Calculated properties

With r2SCAN, we obtain for the neutral V_Y defect in α-TiY2O5 a change in net spin moment caused by a single vacancy of 1 μB. With r2SCAN, we obtain for the neutral V_N defect in La3N2 (R-3m) a change in net spin moment caused by a single vacancy of 0.00 μB.